Computed values

We ran transition-state theory on rev-vdW-DF2//r2SCAN+rVV10 on the reaction SiMe2(nOct)(NMe2) → SiMe2(nOct)* + NMe2* (SiMe2(nOct)(NMe2) = (dimethylamino)dimethyl(octyl)silane) on bare copper(111) (in-plane cell area 1.48 nm², pressure of the gas 10 Pa) (remark: this method missed its lab check on sticking probabilities; crowded by its periodic images; with estimated vibrations) and found that its log10 of the rate constant from the adsorbed state in s⁻¹ at 250 °C is -5.1.
We ran r2SCAN+rVV10 on In(acac)3 adsorbed on bare bixbyite In2O3(111) (associative (non-dissociative) adsorption at 0.56 nm⁻²) (remark: partly dissociated, with a bond stretched by over 18%) and found that its shortest bond from adsorbate O to surface In is 2.27 angstrom, its shortest bond from adsorbate In to surface O is 2.12 angstrom, its largest change in In–O bond distance upon adsorption is 1.422 angstrom, its largest change in C–O bond distance upon adsorption is 0.039 angstrom and its largest C-C bond length change upon adsorption is -0.026 angstrom.
We ran HSE06 (relaxed in HSE06) on interstitial O in amorphous In-Ga-Zn oxide (In:Ga:Zn = 2:1:1) (at a site where it rests at charge 0 as a peroxide ion, with O bonded to Zn at 2.06 Å, In at 2.18 Å, In at 2.40 Å, and O bonded to In at 2.16 Å, In at 2.19 Å, Zn at 2.28 Å, Fermi level at the conduction band minimum, against ½O2) (remark: a learned potential made the glass; not checked against measurements, and a related check on crystals missed; one site in one model) and found that its formation energy of the defect in the 0 charge state is 0.99 eV, its formation energy of the defect in the -1 charge state is 0.46 eV and its formation energy of the defect in the -2 charge state is -0.67 eV.
When cubic SiC (3C, F-43m) doped with 7.6×10²⁰ cm⁻³ Ge (1.56% of the C sites) (neutral dopants arranged periodically, fixed undoped r2SCAN cell, without spin-orbit interaction) is calculated with r²SCAN (remark: not checked against measurements), the conduction-band velocity normalised to the undoped value, after correction for supercell folding, at the energy to which one electron per dopant would fill the band is 1, the retained spectral weight (unfolded conduction band, at the level for 1 electron/dopant) is 96 %, the site-projected CB weight on Ge (at the filling level for 1 electron/dopant) is 1.4 % and the wavefunction weight of the undoped conduction band on the replaced atom, at the nominal Fermi level for one electron per impurity atom is 0.4 %.
When an O atom (bonded to 3 In at 2.04 to 2.15 Å) in a-In–Ga–Zn–O with cation ratio In:Ga:Zn = 10:1:1 (defect-free, melt-quenched sample 1) is calculated with r²SCAN (remark: such values missed their lab check; a learned potential made the glass), the ¹⁷O quadrupolar coupling constant C_Q is 4.48 MHz and the quadrupolar asymmetry is 0.35.
When a Zn atom (bonded to 3 O; to 4 O without the defect; 1.87 Å from the defect) at an O vacancy (charge 0; the missing O was bonded to 1 Ga and 3 Zn; nearest metals Ga at 1.6 Å, Zn at 1.6 Å, Zn at 1.9 Å, Zn at 2.5 Å and Zn at 3.3 Å) in a-In–Ga–Zn–O with cation ratio In:Ga:Zn = 1:3:6 is calculated with LAK on r2SCAN geometries (remark: such values missed their lab check; a learned potential made the glass), the C_Q(⁶⁷Zn) is 20.1 MHz.
When an isolated Al2O3(100) slab of 6 cation layers built from the θ phase (C2/m) (orientation referred to a 11.8 Å × 2.9 Å × 5.6 Å cell, in-plane strain ε_xx = ε_yy = -2%, uncovered faces) is calculated with one-shot HSE06 on r2SCAN+rVV10 orbitals and geometries (remark: not checked against measurements; the k-mesh can miss a band edge), the E_vac − E_VBM averaged over both surfaces is 8.09 eV, the EA (average of both surfaces) is 1.66 eV and the computed bandgap (counting any surface states) is 6.42 eV.
We ran r2SCAN+rVV10 on CoCp2 adsorbed on bare Ru(0001) (associative (non-dissociative) adsorption at 0.99 nm⁻²) and found that its shortest bond from adsorbate C to surface Ru is 2.26 angstrom, its largest change in Co–C bond distance upon adsorption is 0.081 angstrom and its largest C-C bond length change upon adsorption is 0.046 angstrom.
We ran ωB97X-D3(BJ) on the gas-phase addition TS for RuO4 + SiH4 → RuO2(SiH3O)(OH) (singlet reaction channel) and found that its breaking H–Si bond length is 1.58 angstrom, its Mayer bond order of the scissile hydrogen–silicon bond is 0.68, its forming H–O bond length is 1.56 angstrom, its H–O Mayer bond order (forming bond) is 0.18, its forming Si–O bond length is 2.39 angstrom and its Si–O Mayer bond order (forming bond) is 0.23.
When Nb-doped 2H-WS2 (P63/mmc) with 3.12% of W sites substituted (5.7×10²⁰ cm⁻³) (layered bulk, neutral dopants in a periodic supercell, undoped r2SCAN+rVV10 lattice parameters, without SOC) is calculated with r2SCAN on r2SCAN+rVV10 geometries (remark: the same calculation in HSE06 missed its lab check), the optical effective mass along c of the undoped host in the rigid-band approximation at the same hole concentration is 0.928 m0 and the optical mass for E ⊥ c in the rigid-band model of the undoped crystal at matched hole density is 0.704 m0.
When single niobium adatom on suspended monolayer GaS without defects is calculated with HSE06+rVV10 on r2SCAN+rVV10 geometries (remark: not checked against measurements; the top is a crossing of two electronic states; a trap on the path costs more to leave; the highest hop lies on one face, not in the crossing), the out-of-plane migration barrier through the layer from the landing site is 0.05 eV.
When ZnO (hexagonal, P63mc) with 2.78% Si occupancy on the Zn site (1.2×10²¹ cm⁻³) (neutral dopants arranged periodically, fixed undoped r2SCAN cell, without spin-orbit interaction) is calculated with HSE06 on r2SCAN geometries (remark: this method missed its lab check), the computed doped-minus-undoped band gap difference using the host-like band edges is -0.295 eV.
We ran r2SCAN+rVV10//rev-vdW-DF2 on MoO2Cl2(a) → MoO2Cl(a) + Cl(a) on Si-terminated t-MoSi2(112) predosed to a coverage of 12.1 O atoms/nm² (lateral cell area: 1.24 nm²) (remark: the same calculation in rev-vdW-DF2 missed its lab check on clean surfaces' barriers; the surface itself rearranges; an adsorbed state may be short-lived; it may split as it lands; the layer has a lower arrangement that the search missed; the saddle has no imaginary mode on a rigid slab; the layer rearranges into a higher form than its reference, and a lower one may exist; may include a further rebuilding of the surface; DFT didn't follow the whole path) and found that its activation energy from the adsorbed reactant is 1.91 eV.
When a free-standing (111) film of 2 cation layers cut from polar orthorhombic (Pca21) HfO2 (polar axis c, with 4 × (O replaced by 2 F) on each face per 45 Å² cell, faces named by its polarization as cut) is calculated with r2SCAN+rVV10 (remark: not checked against measurements; the film left that phase as it relaxed, and what it became depends on the search; the phase may yet survive in DFT), the mean bond length of F bound to 1 cation (at the polarization's positive face) is 1.90 Å, the mean Bader charge of F bound to 1 cation (at the polarization's positive face) is -0.67 e, the mean bond distance from F to its 2 nearest-neighbor cations at the surface the polarization points toward is 2.13 angstrom, the mean Bader charge q_B of μ_2-F at the surface on the positive side of the polarization is -0.73 e, the mean bond distance from F to its 3 nearest-neighbor cations at the surface the polarization points toward is 2.23 angstrom and the mean Bader charge q_B of μ_3-F at the surface on the positive side of the polarization is -0.76 e.
We ran ωB97X-D3(BJ) on gaseous GeH2(PH3)⁺ (doublet, cation of: dihydrido(phosphine)germanium) and found that its zero-point energy is 1.155 eV, its lowest vibrational frequency in the harmonic approximation is 128 cm⁻¹ and its largest harmonic wavenumber is 2571 cm⁻¹.
When the aqueous-phase deprotonation reaction [Co(NH3)2(H2O)4]²⁺ → [Co(NH3)2(OH)(H2O)3]⁺ + H⁺ is calculated with r2SCAN-D4/SMD//B3LYP-D4 with no outer waters and a literature proton hydration energy (remark: the same calculation in ωB97M-V/SMD missed its lab check; the method's mean absolute error on like measurements is 4.0 log units), the negative base-10 logarithm of the acid dissociation constant at 25 °C is 10.1.